Calculated properties

Task: estimate the ωB97M-V without VV10//ωB97X-D3(BJ) result for gaseous SiMe(NH2) (name: amido(methyl)silicon) (remark: not checked against measurements).
Answer: mean static electronic polarizability 8.50 Å³

Task: estimate the ωB97M-V without VV10//ωB97X-D3(BJ) result for gaseous Cu(N2) (name: (dinitrogen)copper) (remark: not checked against measurements).
Answer: mean static electronic polarizability 9.10 Å³

Q: What does ωB97M-V without VV10//ωB97X-D3(BJ) give for gaseous SnH3Cl (name: chlorotrihydridotin) (remark: not checked against measurements)?
A: The mean static electronic polarizability is 8.15 Å³.

Task: estimate the ωB97M-V without VV10//ωB97X-D3(BJ) result for gaseous AlH3(py) (name: trihydrido(pyridine)aluminium) (remark: not checked against measurements).
Answer: mean static electronic polarizability 14.4 Å³

Q: What does ωB97M-V without VV10//ωB97X-D3(BJ) give for gaseous AlH(NHtBu) (name: (tert-butylamido)hydridoaluminium) (remark: not checked against measurements)?
A: The mean static electronic polarizability is 14.6 Å³.

Task: estimate the ωB97M-V without VV10//ωB97X-D3(BJ) result for gaseous ZrF3(NMe2) (name: (dimethylamido)trifluorozirconium) (remark: not checked against measurements).
Answer: mean static electronic polarizability 10.7 Å³

Q: What does ωB97M-V without VV10//ωB97X-D3(BJ) give for gaseous InClBr (name: bromochloroindium) (remark: not checked against measurements)?
A: The mean static electronic polarizability is 11.8 Å³.

Q: What does ωB97M-V without VV10//ωB97X-D3(BJ) give for gaseous SO2(OH) (name: hydroxodioxosulfur) (remark: not checked against measurements)?
A: The mean static electronic polarizability is 4.92 Å³.

Task: estimate the ωB97M-V without VV10//ωB97X-D3(BJ) result for gaseous Ge(OH) (name: hydroxogermanium) (remark: not checked against measurements).
Answer: mean static electronic polarizability 6.41 Å³

Task: estimate the ωB97M-V without VV10//ωB97X-D3(BJ) result for gaseous BHI2 (name: diiodoborane) (remark: not checked against measurements).
Answer: mean static electronic polarizability 12.6 Å³

Q: What does ωB97M-V without VV10//ωB97X-D3(BJ) give for gaseous MnH(CO)3 (name: tricarbonylhydridomanganese) (remark: not checked against measurements; a ground state's spin is unsure)?
A: The mean static electronic polarizability is 12.5 Å³.

Q: What does ωB97M-V without VV10//ωB97X-D3(BJ) give for gaseous InMe2(NH2) (name: amidodimethylindium) (remark: not checked against measurements)?
A: The mean static electronic polarizability is 11.0 Å³.

Q: What does ωB97M-V without VV10//ωB97X-D3(BJ) give for gaseous InMe3(py) (name: trimethyl(pyridine)indium) (remark: not checked against measurements)?
A: The mean static electronic polarizability is 21.2 Å³.

Q: What does ωB97M-V without VV10//ωB97X-D3(BJ) give for gaseous Rh(NMe2) (name: (dimethylamido)rhodium) (remark: not checked against measurements)?
A: The mean static electronic polarizability is 11.7 Å³.

Task: estimate the ωB97M-V without VV10//ωB97X-D3(BJ) result for gaseous ReO3(OMe) (name: methoxotrioxorhenium) (remark: not checked against measurements).
Answer: mean static electronic polarizability 9.34 Å³

Task: estimate the ωB97M-V without VV10//ωB97X-D3(BJ) result for gaseous Hf(NEt2)3 (name: tris(diethylamido)hafnium) (remark: not checked against measurements).
Answer: mean static electronic polarizability 34.7 Å³